| Compound | Functional | Valence offset (film less substrate) [eV] | Conduction offset (film less substrate) [eV] |
|---|---|---|---|
| cubic CsCl(110)/orthorhombic BaMgF4(010) | r²SCAN+rVV10 with HSE06 band edges | 2.69 | -0.184 |